First-principles data

formula & system & functional & remark & ¹⁷O quadrupole coupling constant (C_Q) [MHz] & electric field gradient asymmetry parameter \\
\hline
amorphous InGaZnO4 (cooled at 3 K/ps) & O atom (bonded to 1 In, 1 Ga and 1 Zn; 2.88 Å from the defect) at an O vacancy (charge +2; the missing O was bonded to 2 Ga and 1 Zn; nearest metals Ga at 1.9 Å, Zn at 1.9 Å, Ga at 2.0 Å, Zn at 3.2 Å and Zn at 3.3 Å) & r²SCAN & such values missed their lab check; a learned potential made the glass & 5.16 & 0.15 \\